Calculated properties

HSEsol run on Sn3SSe5, sheet (remark: doubtful) finished: ionization energy = 6.50 eV